Calculated properties

Task: estimate the DFT-LDA result for CoNiAlSi2 (space group P21/m).
Answer: density of states within about 0.4 eV of the Fermi level 0.241 states/eV per atom

Task: estimate the vdW-DF3-opt1 result for BaSr3Y2O6 (space group C2).
Answer: density of states within about 0.4 eV of the Fermi level 0.235 states/eV per atom

Q: What does DFT-LDA give for Ag2InSbSe4 (space group Cmme, orthorhombic)?
A: The density of states within about 0.4 eV of the Fermi level is 0.256 states/eV per atom.

Task: estimate the HISS result for MgNb2Pt9 (space group P4/mmm).
Answer: density of states within about 0.4 eV of the Fermi level 0.247 states/eV per atom